{"compound": "triclinic C16H8Cl3Cu2N4S4Se4", "space_group": "P-1", "method": "r2SCAN+rVV10", "mean atoms-in-molecules (AIM) charge on Cu [e]": 0.73, "mean atoms-in-molecules (AIM) charge on C [e]": 0.09, "mean atoms-in-molecules (AIM) charge on N [e]": -1.28, "mean atoms-in-molecules (AIM) charge on H [e]": 0.14, "mean atoms-in-molecules (AIM) charge on Se [e]": 0.48, "mean atoms-in-molecules (AIM) charge on S [e]": 0.30}